DFT results

compound	symmetry	system	theory	migration barrier for Fe by vacancies along the easiest path [eV]
iron germanide Fe3Ge	Pm-3m, no. 221	ion: Fe, by: vacancy, directions: 1	r2SCAN (on a learned potential's structures, which DFT didn't relax again where its forces were small, with any size correction from that potential's own relaxations)	1.09